First-principles data

When a C atom (in C4H11OSi; bonded to 2 H, O and C) of the adsorbed product of the step O-H* + SiMe3(OEt) → O-SiMe2(OEt)* + CH4 on amorphous SiO₂ with 4.1 OH groups/nm² (adsorbed at a surface density of 0.69 × 10¹⁴ per cm²) is calculated with r²SCAN on r²SCAN+rVV10 geometries (remark: one small patch, and a learned potential made the glass; the surface is metastable, as it has a lower form; the product may have lower forms), the Bader charge of C (ground state) is 0.47 e, the Bader charge of C (with the core hole, counting its charge) is -0.60 e and the adsorbate's gain of Bader electrons with the core hole (which overstates the charge transfer) is 0.07.
We ran r²SCAN on r²SCAN+rVV10 geometries on a C atom (in C2H5Zn; bonded to 3 H and C) of reacted ZnEt2 (split into C2H5Zn (on O) and C2H5 (on Al)) on clean α-Al₂O₃(0001) (adsorbed at a surface density of 0.73 × 10¹⁴ per cm²) (remark: other products may be lower) and found that its Bader charge of C (ground state) is -0.14 e, its Bader charge of C (with the core hole, counting its charge) is -1.16 e and its adsorbate's gain of Bader electrons with the core hole (which overstates the charge transfer) is 0.15.
We ran r²SCAN on r²SCAN+rVV10 geometries on a C atom (bonded to 3 H and C) of intact adsorbed EtSH on Ru(0001), with a quarter layer of O in hcp hollows (2×2) (coverage 0.99 per nm²) and found that its Bader charge of C (ground state) is -0.02 e, its Bader charge of C (with the core hole, counting its charge) is -1.11 e and its adsorbate's gain of Bader electrons with the core hole (which overstates the charge transfer) is 0.37.
We ran r²SCAN on r²SCAN+rVV10 geometries on a C atom (bonded to 3 H and N; one of 2 alike) of intact adsorbed 1,3-dimethylimidazol-2-ylidene on O(2×1)/Mo(110) with threefold-hollow adsorption at θ_O = 0.5 (adsorbed at a surface density of 0.89 × 10¹⁴ per cm²) and found that its Bader charge of C (ground state) is 0.32 e, its Bader charge of C (with the core hole, counting its charge) is -0.79 e, its adsorbate's gain of Bader electrons with the core hole (which overstates the charge transfer) is 0.39 and its range of the initial-state C 1s shifts over the like atoms (highest less lowest) is 0.14 eV.